{"formula": "In2SSe2", "sg": "Cm", "xc": "HSE06@PBE", "calculated band gap [eV]": 1.21}